Computed values

* am-Ga2O3, Ga atom (bonded to 5 O; 2.84 Å from the defect) at interstitial H (charge -1; as H on metal; nearest metals Ga at 1.6 Å, Ga at 2.0 Å, Ga at 2.7 Å, Ga at 2.8 Å and Ga at 3.2 Å): r²SCAN (remark: not checked against measurements; a learned potential made the glass; usually not the lowest form at this charge; without the cell's charged background, about 0.2 eV higher per unit of positive charge; with the core hole its sign may differ) ΔEB(Ga 1s, initial state) with respect to the pristine-film Ga average -0.19 eV, defect-induced initial-state shift in the Ga 1s binding energy of the same atom 0.01 eV
* am-InGaZnO4, Ga atom (bonded to 4 O; 2.99 Å from the defect) at interstitial H (charge +1; as a hydroxyl; nearest metals Ga at 2.4 Å, Zn at 2.5 Å, Zn at 2.7 Å, Zn at 2.8 Å and Ga at 2.9 Å): r²SCAN (remark: not checked against measurements; a learned potential made the glass; includes a lasting rearrangement of the glass; without the cell's charged background, about 0.2 eV higher per unit of positive charge; with the core hole its sign may differ) ΔEB(Ga 1s, initial state) with respect to the pristine-film Ga average -0.07 eV, defect-induced initial-state shift in the Ga 1s binding energy of the same atom -0.01 eV